Simulation summary

C4H9NO2Se [P-1] (external pressure of 6 GPa) was studied in rVV10 (remark: doubtful: the cell isn't fully relaxed), where its V/N equals 7.5 A^3/atom.